crystal; symmetry; system; functional; isotropic part of the fluorine-19 hyperfine coupling [MHz]; anisotropic ¹⁹F hyperfine constant b (A∥ = a + 2b) [MHz]; spin-up minus spin-down electron count in the atom's Voronoi cell [electrons]
cubic O₃Y₂; Ia3̄; O-site F paired with O-site F (F_O–F_O), charge -1, spin 1/2, about C1 symmetry, nucleus: F with 4 Y at 2.34 to 2.49 Å and 1 F at 2.49 Å, part of the defect, 2.34 Å from the atom with the most spin; DD-PBE0 on HSE06 geometries; 5.92; 1.59; 0.002